Interstitial As in ZnInGaO4 (space group R3m) (ordered model, q = +3) was studied in r2SCAN meta-GGA (remark: rough, as an atom is too loosely held to be harmonic), where its minimum principal value of the onsite force-constant tensor Φii of the arsenic atom equals 23.7 eV/Å², its intermediate principal on-site spring constant k_mid of arsenic equals 23.7 eV/Å² and its on-site spring constant k_max of arsenic in the direction of greatest stiffness equals 26.7 eV/Å². An As atom occupying an In lattice site in ZB InP (charge state +1, 1 unpaired electron) was studied in GGA-PBEsol (remark: from a small supercell, whose images affect the defect strongly), where its minimum principal value of the onsite force-constant tensor Φii of the arsenic atom equals 8.3 eV/Å², its intermediate principal on-site spring constant k_mid of arsenic equals 8.3 eV/Å² and its on-site spring constant k_max of arsenic in the direction of greatest stiffness equals 8.8 eV/Å².